Calculated properties

1. the reaction Al(CH3)* + H* → Al* + CH4* on Ru(10-11): optB88-vdW//rev-vdW-DF2 (remark: this method puts whole depositions too far uphill) reaction energy (each species adsorbed separately) 0.45 eV
2. bond scission of adsorbed SiCl₄ that gives SiCl₃* and Cl* on molybdenum (110): RPBE//rev-vdW-DF2 (remark: not checked against measurements) reaction energy (each species adsorbed separately) -2.62 eV